Computed values

## lead-tin yellow type I (Pb2SnO4) (space group P4_2/mbc)
DFT (r2SCAN) results
electronic band gap at the r2SCAN level without SOC: 2.69 eV

## TlIr(SO4)2 (space group P-3)
DFT (r2SCAN) results
electronic band gap at the r2SCAN level without SOC: 2.83 eV

## LaCdB5O10 (space group P2_1/c)
DFT (r2SCAN) results
electronic band gap at the r2SCAN level without SOC: 5.24 eV

## PdC10N2H10Cl2 (space group P-1)
DFT (r2SCAN) results
electronic band gap at the r2SCAN level without SOC: 2.73 eV